Calculated properties

* bare TiN(100), bis(tert-butylimido)bis(dimethylamido)molybdenum adsorbed on a full inhibitor layer of butanethiol (bound by BuSH → C4H9S* + ½ H2; 5.6 per nm²), less one molecule per cell,, 1.78 nm² cell: r2SCAN+rVV10 (remark: not checked against measurements; its electronic state is in doubt; the reference layer relaxed to a lower form) molecular E_ads, negative for exothermic adsorption -0.72 eV